Computed values

- PbHfO3 in I4/m: PBE formation energy -2.53 eV per atom
- ZrPtS4 in P-3m1: LDA (remark: doubtful: it includes the strain energy of another functional's geometry) formation energy -1.10 eV per atom
- orthorhombic SnGe₃S₂Se₂ in Imm2, #44: PBE formation energy -0.24 eV per atom
- orthorhombic MgY₂NiCu in Cmmm, #65: LAK (remark: doubtful: it includes the strain energy of another functional's geometry) formation energy -0.22 eV per atom